Q: What does PBE0-D3(BJ) on r²SCAN+rVV10 geometries give for the reaction Si-O + HBr → Si-Br + H-O of one molecule with one Si-O bond in amorphous Hf2Si2O5N2 (at one 1.59 Å bond picked as typical, with the attacked Si bonded to 4 O, and the leaving O to 1 Si and 1 Hf at an angle of 129° to the bond) (remark: a learned potential made the glass)?
A: The calculated supercell bandgap at the Γ point prior to insertion of the molecule is 5.32 eV.

Task: estimate the PBE0-D3(BJ) on r²SCAN+rVV10 geometries result for the reaction Zr-O + HBr → Zr-Br + H-O of one molecule with one Zr-O bond in Zr2Al2O7 in non-crystalline form (at one 2.17 Å bond picked as typical, with the attacked Zr bonded to 8 O, and the leaving O to 1 Al and 2 Zr at angles of 97° and 112° to the bond) (remark: a learned potential made the glass; the molecule splits at another bond first; the attacked bond doesn't fully break).
Answer: calculated HOMO–LUMO gap of the product cell at Γ 5.94 eV

Q: What does PBE0-D3(BJ) on r²SCAN+rVV10 geometries give for the reaction Ti-O + NH3 → Ti-NH2 + H-O of one molecule with one Ti-O bond in amorphous TiSi2O6 (at one 1.79 Å bond picked as typical, with the attacked Ti bonded to 5 O, and the leaving O to 2 Ti at an angle of 120° to the bond) (remark: a learned potential made the glass; the attacked bond doesn't fully break; a higher saddle may lie on the way)?
A: The calculated electronic gap of the cell at k = 0 in the transition state (TS) is 3.88 eV.

Task: estimate the PBE0-D3(BJ) on r²SCAN+rVV10 geometries result for the reaction P-O + HBr → P-Br + H-O of one molecule with one P-O bond in borophosphosilicate glass with three B and two P to 14 Si (modelled as Si28B6P4O75) (at one 1.56 Å bond picked as typical, with the attacked P bonded to 4 O, and the leaving O to 1 P and 1 Si at an angle of 143° to the bond) (remark: the glass is a bond-switching model).
Answer: calculated supercell bandgap at the Γ point prior to insertion of the molecule 7.73 eV, calculated Γ-point band gap of the supercell in the pre-reaction complex 7.03 eV, calculated electronic gap of the cell at k = 0 in the transition state (TS) 5.34 eV and calculated HOMO–LUMO gap of the product cell at Γ 7.46 eV

Q: What does PBE0-D3(BJ) on r²SCAN+rVV10 geometries give for the reaction Ge-Se + HCl → Ge-Cl + H-Se of one molecule with one Ge-Se bond in GeSe2 in non-crystalline form (at one 2.5 Å bond picked for a low transition state, with the attacked Ge bonded to 3 Se, and the leaving Se to 2 Ge at an angle of 93° to the bond) (remark: a learned potential made the glass)?
A: The calculated supercell bandgap at the Γ point prior to insertion of the molecule is 2.39 eV, the calculated Γ-point band gap of the supercell in the pre-reaction complex is 2.39 eV, the calculated electronic gap of the cell at k = 0 in the transition state (TS) is 2.62 eV and the calculated HOMO–LUMO gap of the product cell at Γ is 2.43 eV.

Task: estimate the r²SCAN+rVV10 result for the reaction Si-N + HBr → Si-Br + H-N of one molecule with one Si-N bond in Si4O5N2 in non-crystalline form (at one 1.75 Å bond picked for a low transition state, with the attacked Si bonded to 2 O and 2 N, and the leaving N to 3 Si at angles of 115° and 129° to the bond) (remark: a learned potential made the glass).
Answer: calculated supercell bandgap at the Γ point prior to insertion of the molecule 4.91 eV and calculated Γ-point band gap of the supercell in the pre-reaction complex 4.91 eV

Q: What does r²SCAN+rVV10 give for the reaction In-O + CH3OH → In-OCH3 + H-O of one molecule with one In-O bond in amorphous In2O3 (at one 2.05 Å bond picked as typical, with the attacked In bonded to 6 O, and the leaving O to 3 In at angles of 102° and 130° to the bond) (remark: a learned potential made the glass)?
A: The calculated supercell bandgap at the Γ point prior to insertion of the molecule is 1.13 eV.

Task: estimate the PBE0-D3(BJ) on r²SCAN+rVV10 geometries result for the reaction Si-O + HBr → Si-Br + H-O of one molecule with one Si-O bond in amorphous SiOₓ with x = 1.75 (modelled as Si40O70) (at one 1.63 Å bond picked as typical, with the attacked Si bonded to 3 O and 1 Si, and the leaving O to 2 Si at an angle of 147° to the bond) (remark: the glass is a bond-switching model).
Answer: calculated supercell bandgap at the Γ point prior to insertion of the molecule 6.37 eV and calculated Γ-point band gap of the supercell in the pre-reaction complex 6.39 eV

Q: What does r²SCAN+rVV10 give for the reaction S-S + HCl → S-Cl + H-S of one molecule with one S-S bond in GeS2 in non-crystalline form (at one 2.06 Å bond picked for a low transition state, with the attacked S bonded to 1 S and 1 Ge, and the leaving S to 2 S at an angle of 107° to the bond) (remark: a learned potential made the glass; the highest of 3 saddles; a higher saddle may lie on the way)?
A: The calculated electronic gap of the cell at k = 0 in the transition state (TS) is 1.88 eV.

Q: What does PBE0-D3(BJ) on r²SCAN+rVV10 geometries give for the reaction Zn-O + CH3OH → Zn-OCH3 + H-O of one molecule with one Zn-O bond in InGaZnO4 in non-crystalline form (at one 2.05 Å bond picked for a low transition state, with the attacked Zn bonded to 4 O, and the leaving O to 2 Ga and 2 Zn at angles of 99°, 113° and 126° to the bond) (remark: a learned potential made the glass)?
A: The calculated supercell bandgap at the Γ point prior to insertion of the molecule is 3.34 eV.

Task: estimate the PBE0-D3(BJ) on r²SCAN+rVV10 geometries result for the reaction Si-O + CH3OH → Si-OCH3 + H-O of one molecule with one Si-O bond in Si32P4O74 supercell representing PSG with Si/P = 8 (at one 1.61 Å bond picked as typical, with the attacked Si bonded to 4 O, and the leaving O to 2 Si at an angle of 162° to the bond) (remark: the glass is a bond-switching model).
Answer: calculated supercell bandgap at the Γ point prior to insertion of the molecule 7.79 eV, calculated Γ-point band gap of the supercell in the pre-reaction complex 7.15 eV, calculated electronic gap of the cell at k = 0 in the transition state (TS) 7.65 eV and calculated HOMO–LUMO gap of the product cell at Γ 7.55 eV

Task: estimate the r²SCAN+rVV10 result for the reaction Te-O + H2O → Te-OH + H-O of one molecule with one Te-O bond in TeO2 in non-crystalline form (at one 2.13 Å bond picked as typical, with the attacked Te bonded to 4 O, and the leaving O to 2 Te at an angle of 132° to the bond) (remark: a learned potential made the glass).
Answer: calculated supercell bandgap at the Γ point prior to insertion of the molecule 3.04 eV, calculated Γ-point band gap of the supercell in the pre-reaction complex 2.97 eV, calculated electronic gap of the cell at k = 0 in the transition state (TS) 2.96 eV and calculated HOMO–LUMO gap of the product cell at Γ 2.87 eV